First-principles data

## the aqueous cleavage of the Zr-O bond of Zr(OH)F2-OZr(OH)3 (a cluster model of ZrO2) by H2O2 (keeping its O-O bond), 3 further explicit waters, etchant at 1 mol/L, a path on which the metal first binds the new group
ωB97M-V/C-PCM//B3LYP-D4 results
remark: this method missed its lab check; includes the metal's uptake of water; the metal may hold too few waters; forms with a further bridge, which can be much lower, were left out
G_rel of the 4th TS (Zr–O bond-breaking step, 25 °C, separated reactants as reference): -99.3 kJ mol⁻¹
G(product complex) − G(separated reactants) at 25 °C: -129.4 kJ mol⁻¹

## hydroxylated β-Ga2O3(010), with 5.8 terminal OH and 5.8 bridging OH per nm², reaction O-H* + Ga(acac)3 → O-Ga(acac)2* + Hacac (first ligand exchange), 1.37 nm² cell
r2SCAN+rVV10 results
zero-point correction to Ea from the adsorbed state: -0.02 eV
zero-point correction to ETS, with the separated reactants as the zero of energy: -0.02 eV
ZPE(separated products) − ZPE(separated reactants): -0.02 eV

## Ni3Si [Pm-3m], dissolved Ir, rich limits set by the pure elements or spontaneous vacancies, ignoring other compounds
r²SCAN results
remark: this method missed its lab check
Q (V_Ni mechanism, equilibrium, Ni-rich, from the most stable site): 2.84 eV
equilibrium activation energy for diffusion by the Ni vacancy mechanism, relative to its most stable site (Si-rich limit): 2.26 eV

## clean NiSi(010) slab (Miller indices referred to the Pnma cell with b shortest), O atom (bonded to C and Ti, and to Si of the surface; one of 2 alike) of intact adsorbed Ti(OiPr)4, areal coverage of 0.44 per square nanometer
RPBE ΔSCF on r2SCAN+rVV10 geometries results
remark: not checked against measurements; the thin slab distorts; the surface is metastable, as it has a lower form; partly dissociated, with a bond stretched by over 18%
core-level O 1s binding-energy shift (relative to O bonded to C and Ti in gaseous Ti(OiPr)4, after adding the adsorbate-free surface's work function): 0.53 eV

## Si0.5Ge0.5(100)-(2×1) with one H per dimer atom plus 13.1 additional O per nm², recoil ejection of Si(OH)2 from the surface, recoil group: whole Si(OH)2, direction: outward normal, Si-O bonds to surface: 2, depth of group's Si below highest atom: 1.80 Å, cell: 1.22 nm², temperature: 0 K
RPBE on r2SCAN geometries results
remark: not checked against measurements
ΔE for removal of neutral Si(OH)2 to infinity (all atoms frozen): 8.14 eV

## Cu2Al3 [#164], suspended (10-10)-oriented film, 1.14 nm in thickness,, 10 atomic planes, both outermost planes Al, [0001] transport at 300 K
RPBE on rescaled r2SCAN geometries results
remark: not checked against measurements
ballistic conductance divided by width (Gb/W): 5.45 G₀/nm
Sharvin conductance per unit area: 0.365 ×10¹⁵ S/m²
ballistic conductance per unit area relative to bulk: 0.595
conductivity relative to bulk at the same constant relaxation time: 0.350

## Ni(CO)4 adsorbed on Al/Ni-terminated NiAl(110) precovered with 2.1 C2H5 per nm², 0.94 nm² cell
r2SCAN+rVV10//rev-vdW-DF2 results
remark: the same calculation in rev-vdW-DF2 missed its lab check on clean surfaces; an adsorbed state may be short-lived
ΔE_ads relative to the clean surface (positive = weaker adsorption): -0.11 eV

## monolayer of GaInTe3 adopting the α-In2Se3 structure, layer sequence Te–In–Te–Ga–Te from top to bottom, polar initial geometry, 4-coordinated metal lower and 6-coordinated metal upper, then relaxed
PBEsol with spin-orbit coupling results
remark: not checked against measurements; rough, as the gap is nearly or fully closed
theoretical bandgap energy: 0.1 eV

## reaction Hf(N(CH3)2)(NH2)(Cp)* → Hf(NH2)(Cp)* + N(CH3)2* on Hf/N-terminated HfN(100)
r2SCAN+rVV10//rev-vdW-DF2 results
remark: this method puts whole depositions too far uphill
reaction energy with each species adsorbed separately: 0.38 eV

## aqueous reaction CH3C(O)OOH + Si(OH)3(Si(GeH3)3) → CH3COOH + Si(OH)3(OSi(GeH3)3), non-ionized species at 1 mol·L⁻¹ in pure water, solvent not modeled explicitly
LC-ωPBE-D3(BJ)/SMD//B3LYP-D4 results
remark: checked against only a few measurements
ΔrG(25 °C): -508.2 kJ mol⁻¹

## Os [#194], suspended (0001)-oriented film, 1.08 nm in thickness,, 5 layers of atoms, upper face decorated with ordered oxygen adatoms (7.7 nm⁻²), J ∥ [11-20], T = 300 K
PBEsol + non-self-consistent spin-orbit coupling on rescaled r2SCAN geometries results
remark: not checked against measurements
ballistic conductance divided by width (Gb/W): 14.0 G₀/nm
Sharvin conductance per unit area: 1.01 ×10¹⁵ S/m²
ballistic conductance per unit area relative to bulk: 0.893
conductivity relative to bulk at the same constant relaxation time: 0.591
ballistic conductance normalised by that of the bare film for the same transport direction: 0.669

## homogeneous gas-phase protolytic reaction between BBrI2 and HI producing BI3 and HBr
transition-state theory with Eckart tunneling on CCSD(T)//ωB97X-D3(BJ) results
remark: the same calculation in ωB97M-V missed its lab check on rates; its basis overbinds saddles with such heavy atoms, so the barrier is probably too low
base-10 logarithm of the limiting high-pressure rate constant k∞ in cm³ molecule⁻¹ s⁻¹ at 100 °C: -25.6
base-10 logarithm of the limiting high-pressure rate constant k∞ in cm³ molecule⁻¹ s⁻¹ at 200 °C: -23.1
base-10 logarithm of the limiting high-pressure rate constant k∞ in cm³ molecule⁻¹ s⁻¹ at 300 °C: -21.4
base-10 logarithm of the limiting high-pressure rate constant k∞ in cm³ molecule⁻¹ s⁻¹ at 400 °C: -20.2